Computed values

## bare TiN(100), reaction MoOF4 → MoOF3* + F* at a full inhibitor layer of butanethiol (bound by BuSH → C4H9S* + ½ H2; 5.6 per nm²), 1.78 nm² cell
r2SCAN+rVV10 results
remark: other bonds change too; the inhibitors move aside, over an unknown barrier; the reference layer relaxed to a lower form
d_TS(Mo–F), reacting atoms: 2.32 Å
d_TS(Mo–Ti), reacting atoms: 2.52 Å
d_TS(F–Ti), reacting atoms: 2.05 Å

## clean Mo(110) surface, reaction MoOF4 → MoOF3* + F* at a full inhibitor layer of acetylacetone (enol) (bound by Hacac → C5H7O2* + ½ H2; 3.3 per nm²), supercell area of 1.54 nm²
r2SCAN+rVV10 results
remark: other bonds change too
shorter of the two reacting Mo-F distances at the TS: 2.13 Å
longer of the two Mo-F distances involved in the reaction at the transition state: 3.00 Å
reacting Mo···Mo separation at the saddle point: 3.48 Å

## bare W(110), reaction MoF6 → MoF5* + F* at a full inhibitor layer of acetylacetone (enol) (bound by Hacac → C5H7O2* + ½ H2; 2.7 per nm²), 1.48 nm² cell
r2SCAN+rVV10 results
remark: the inhibitors move aside, over an unknown barrier
d_TS(Mo–F), reacting atoms: 2.53 Å
d_TS(F–W), reacting atoms: 3.28 Å